DFT results

Task: estimate the EAM (force field) result for TaMo3Au2 (Amm2) (remark: doubtful: it relaxed to a cell whose proportions differ from the given one's by over 8%).
Answer: lowest zone-center optical phonon frequency (negative if imaginary) 36.40 1/cm

Task: estimate the r2SCAN meta-GGA result for SrCu2Te2 (P-3m1, no. 164).
Answer: lowest zone-center optical phonon frequency (negative if imaginary) 40.23 1/cm

Task: estimate the vdW-DF2 result for B19 MoIr (Pmma, no. 51) (+1% equibiaxial strain in (001)).
Answer: lowest zone-center optical phonon frequency (negative if imaginary) 68.23 1/cm

When GaAs (F-43m) is measured, the thermal conductivity is 0.46 W/(cm K) (high resistivity) and the thermal conductivity is 0.46 W/(cm K) (300 K).
Q: What does r2SCAN meta-GGA give for GaAs (P4_2/mnm, no. 136)?
A: The lowest zone-center optical phonon frequency (negative if imaginary) is 20.19 1/cm, the direction-averaged lattice contribution to the thermal conductivity at 300 K is 22.24 W/mK, the κ_lat ⊥ c at 300 K is 19.23 W/mK, the c-axis component of the lattice thermal conductivity tensor at 300 K is 28.28 W/mK and the mean phonon thermal conductivity κph at 300 K, excluding phonon-isotope scattering is 22.65 W/mK.

Q: What does PET-OMAD-S (machine-learned potential) give for half-Heusler TaPtGa?
A: The lowest zone-center optical phonon frequency (negative if imaginary) is 175.4 1/cm, the direction-averaged lattice contribution to the thermal conductivity at 300 K is 23.09 W/mK and the mean phonon thermal conductivity κph at 300 K, excluding phonon-isotope scattering is 23.29 W/mK.

Q: What does HSE06 hybrid DFT give for Fr5CuO2Te (P4/mmm, no. 123) ((110) biaxial strain, ε∥ = -3%, ε⊥ = 0)?
A: The lowest zone-center optical phonon frequency (negative if imaginary) is 26.28 1/cm.

Task: estimate the DFT (PBEsol) result for Zn2GaPN4 (I-4, no. 82).
Answer: lowest zone-center optical phonon frequency (negative if imaginary) 169.1 1/cm, ε∞ (isotropic average) 5.568, long-wavelength refractive index n∞ averaged over polarisation directions 2.360 and birefringence (ne − no) -0.014

Task: estimate the PET-OMat-S+D3(BJ) (machine-learned potential) result for GeBiTe2Se (C2, no. 5) (+1% equibiaxial strain in (001)).
Answer: lowest zone-center optical phonon frequency (negative if imaginary) 19.79 1/cm